Mn4TaHf3 (P4/mmm, no. 123); r2SCAN meta-GGA; magnetic moment: 0.7 μB per atom
Rh2MnHf3 (P4/mmm, no. 123); r2SCAN meta-GGA; magnetic moment: 0.0 μB per atom
KIrHCl6 (P1); r2SCAN+rVV10; magnetic moment: 0.0 μB per atom
FeMn3Ta4 (Pmmm, no. 47); r2SCAN meta-GGA; magnetic moment: 0.1 μB per atom
Pu2CeLiS4 (P2/m, no. 10); r2SCAN meta-GGA; magnetic moment: 0.0 μB per atom
Sn2AuCo (P-3m1, no. 164); r2SCAN meta-GGA; magnetic moment: 0.0 μB per atom
MnY2C2 (C2/m, no. 12); r2SCAN meta-GGA; magnetic moment: 0.0 μB per atom
C11H11CuNO7 (P-1); r2SCAN+rVV10; magnetic moment: 0.0 μB per atom
MgTi5Co6 (Immm); r2SCAN meta-GGA; magnetic moment: 0.3 μB per atom
FeRbCl3 (C2/c, no. 15); r2SCAN+U; magnetic moment: 0.0 μB per atom
CaCuO2 (Pnma); r2SCAN+U; magnetic moment: 0.0 μB per atom
Sc2NiB4O10 (P21/c, no. 14); r2SCAN+U; magnetic moment: 0.1 μB per atom
Ag3PtCl8 (C222); r2SCAN+rVV10; magnetic moment: 0.0 μB per atom
CsAgMnBr4 (P21/m); r2SCAN+U+rVV10; magnetic moment: 0.0 μB per atom
RhNi4Co4 (I4/mmm, no. 139); r2SCAN meta-GGA; magnetic moment: 1.3 μB per atom
ZnAu8Mn2 (C2/m, no. 12); r2SCAN meta-GGA; magnetic moment: 0.0 μB per atom
CrVSe4 (P2/m); r2SCAN+rVV10; magnetic moment: 0.6 μB per atom
Pt3Ni7 (C2/m, no. 12); r2SCAN meta-GGA; magnetic moment: 0.7 μB per atom
Mn6La4O19 (I23, no. 197); r2SCAN+U; magnetic moment: 0.6 μB per atom
PuNaRb2Cl6 (P21/c, no. 14); r2SCAN+U; magnetic moment: 0.5 μB per atom
PaSrTl2Br8 (P2/m, no. 10); r2SCAN+rVV10; magnetic moment: 0.1 μB per atom
CrSrTlCl6 (P-31c, no. 163); r2SCAN+U+rVV10; magnetic moment: 0.0 μB per atom
Ba4RhRe2O12 (R3m); r2SCAN meta-GGA; magnetic moment: 0.1 μB per atom
Cs3SrB2O6 (P-3m1, no. 164); r2SCAN meta-GGA; magnetic moment: 0.1 μB per atom
TlCuS2O8 (P-3, no. 147); r2SCAN meta-GGA; magnetic moment: 0.2 μB per atom
Ti2Pd3Sb (C2/m); r2SCAN meta-GGA; magnetic moment: 0.2 μB per atom
LaY3Co (C2/m); r2SCAN meta-GGA; magnetic moment: 0.1 μB per atom
Ag3(PO4)2 (P1); r2SCAN meta-GGA; magnetic moment: 0.0 μB per atom
NpPa2O6 (P-3m1, no. 164); r2SCAN+U; magnetic moment: 0.6 μB per atom
WBiO4 (Cmcm, no. 63); r2SCAN+U; magnetic moment: 0.2 μB per atom
iron(III) niobate (Pna21, no. 33); r2SCAN+U; magnetic moment: 0.0 μB per atom
MnSbTe4 (C2/m, no. 12); r2SCAN+rVV10; magnetic moment: 0.5 μB per atom